According to LAK on r2SCAN geometries, an O atom (bonded to 1 In, 1 Ga and 2 Zn; 3.39 Å from the defect) at an O vacancy (charge +2; the missing O was bonded to 2 Ga and 1 Zn; nearest metals Ga at 2.3 Å, Zn at 2.6 Å, Ga at 3.0 Å, Ga at 3.4 Å and Zn at 3.4 Å) in amorphous InGaZnO4 (remark: such values missed their lab check; a learned potential made the glass) has a quadrupole coupling C_Q of ¹⁷O of 2.04 MHz.

At the transition-state theory on r2SCAN+rVV10 level, the etch step (*O)SiF3 + PF5(g) → *OPF4 + SiF4(g) (PF5 breaking the last Si-O back bond; once the site has reacted with 2 HF) on α-cristobalite SiO2 cut along the (101) plane and hydroxylated to 4.9 Q³ Si–OH groups per nm² (1.63 nm² surface cell) (remark: this method missed its lab check on barriers) shows a log10 of the rate of crossing the barrier in s⁻¹ (from the gas at 1 Torr, per free site, 25 °C) of -23.7, a log10 of the rate of crossing the barrier in s⁻¹ (from the gas at 1 Torr, per free site, 250 °C) of -14.5, a log10 of the rate of crossing the barrier in s⁻¹ (from the gas at 1 Torr, per free site, 600 °C) of -9.3, a log10 of the rate constant of crossing the barrier in s⁻¹ (from the adsorbed state, 25 °C) of -18.2, a log10 of the rate constant of crossing the barrier in s⁻¹ (from the adsorbed state, 250 °C) of -6.7 and a log10 of the rate constant of crossing the barrier in s⁻¹ (from the adsorbed state, 600 °C) of -0.6.

At the transition-state theory on HSE06-D3(BJ)//r2SCAN+rVV10 with a CCSD(T) cluster correction level, the reaction N-H* + SiHCl3 → N-SiCl3* + H2 (first ligand exchange) on β-Si3N4(0001) slab with 6.0 NH2 and 6.0 NH surface sites per nm² (1.50 nm² supercell) (remark: r2SCAN+rVV10 missed its lab check on barriers) shows a log10 of the rate of crossing the barrier in s⁻¹ (from the gas at 1 Torr, per free site, 100 °C) of -10.0, a log10 of the rate of crossing the barrier in s⁻¹ (from the gas at 1 Torr, per free site, 200 °C) of -7.8, a log10 of the rate of crossing the barrier in s⁻¹ (from the gas at 1 Torr, per free site, 300 °C) of -6.4, a log10 of the rate of crossing the barrier in s⁻¹ (from the gas at 1 Torr, per free site, 400 °C) of -5.4, a log10 of the rate constant of crossing the barrier in s⁻¹ (from the adsorbed state, 100 °C) of -6.7 and a log10 of the rate constant of crossing the barrier in s⁻¹ (from the adsorbed state, 200 °C) of -2.8.